{"compound": "cubic PbTiO3", "system": "at 4 GPa", "method": "DFT (PBEsol)", "direction-averaged hole mass m_h (harmonic mean) [m_0]": 0.406}
{"compound": "LaScSi2O7", "space_group": "C2", "method": "r2SCAN meta-GGA", "remark": "doubtful", "direction-averaged hole mass m_h (harmonic mean) [m_0]": 2.031}
{"compound": "B3N2P", "space_group": "Imm2", "system": "-1.6% uniaxial deformation along [100]", "method": "mBJ", "remark": "doubtful", "direction-averaged hole mass m_h (harmonic mean) [m_0]": 0.403}
{"compound": "LaBiAl2O6", "space_group": "I-42m", "method": "WC", "remark": "doubtful", "direction-averaged hole mass m_h (harmonic mean) [m_0]": 1.316}
{"compound": "ordered MgZr0.5Ti0.5S3", "space_group": "R3", "method": "DFT (PBE)", "direction-averaged hole mass m_h (harmonic mean) [m_0]": 0.635, "G_H [GPa]": 31.53, "Hill-averaged Young's modulus [GPa]": 82.58, "elastic modulus C11 [GPa]": 120.5, "elastic modulus C12 [GPa]": 55.75}
{"compound": "CdZnS2", "space_group": "P3m1", "system": "+2.4% biaxial strain in the (10-10) plane", "method": "r2SCAN meta-GGA", "direction-averaged hole mass m_h (harmonic mean) [m_0]": 0.564, "strain energy [meV atom⁻¹]": 8.244, "avg. in-plane stress (+ = tension) [GPa]": 2.547}
{"compound": "PbHgSe2", "space_group": "R3m", "method": "PBE+D3(BJ)", "direction-averaged hole mass m_h (harmonic mean) [m_0]": 0.471, "G_H [GPa]": 5.43, "Hill-averaged Young's modulus [GPa]": 15.18, "elastic modulus C11 [GPa]": 47.92, "elastic modulus C12 [GPa]": 27.01}
{"compound": "ordered Ga1.5Al0.5O3", "space_group": "Cm", "method": "DFT (PBE)", "direction-averaged hole mass m_h (harmonic mean) [m_0]": 3.443}
{"compound": "AlBN2", "space_group": "P-4m2", "system": "+2% biaxial strain in the (100) plane", "method": "DFT (PBEsol)", "remark": "doubtful", "direction-averaged hole mass m_h (harmonic mean) [m_0]": 0.715}
{"compound": "TiSiO4", "space_group": "Cmmm", "method": "r2SCAN meta-GGA", "direction-averaged hole mass m_h (harmonic mean) [m_0]": 1.760, "G_H [GPa]": 161.0, "Hill-averaged Young's modulus [GPa]": 402.7, "VRH Poisson's ratio": 0.251, "isotropic aggregate V_P [km s⁻¹]": 10.65}
{"compound": "Zn3InGaO6", "space_group": "R3m", "system": "+3% uniaxial deformation along [0001]", "method": "DFT (PBE)", "direction-averaged hole mass m_h (harmonic mean) [m_0]": 0.864, "strain energy [meV atom⁻¹]": 5.525, "uniaxial stress (tension positive) [GPa]": 5.165}
{"compound": "TiSiC2", "space_group": "P3m1", "method": "DFT (PBEsol)", "remark": "doubtful", "direction-averaged hole mass m_h (harmonic mean) [m_0]": 0.697}
{"compound": "PbSnO3", "space_group": "P4mm", "method": "DFT-LDA", "direction-averaged hole mass m_h (harmonic mean) [m_0]": 0.877}
{"compound": "spinel Lu2CdS4", "method": "DFT (PBE)", "direction-averaged hole mass m_h (harmonic mean) [m_0]": 0.464, "G_H [GPa]": 24.72, "Hill-averaged Young's modulus [GPa]": 65.96, "elastic modulus C11 [GPa]": 88.87, "elastic modulus C12 [GPa]": 54.99}
{"compound": "ordered Mg0.5Zn0.5Se0.5Te0.5", "space_group": "Pmm2", "system": "+0.5% isotropic strain within the (001) plane", "method": "WC", "direction-averaged hole mass m_h (harmonic mean) [m_0]": 0.316, "strain energy [meV atom⁻¹]": 0.207, "avg. in-plane stress (+ = tension) [GPa]": 0.250}
{"compound": "GaAlB2N4", "space_group": "Amm2", "system": "+2% uniaxial strain along [100], other dimensions held", "method": "vdW-DF-cx", "remark": "doubtful", "direction-averaged hole mass m_h (harmonic mean) [m_0]": 0.679}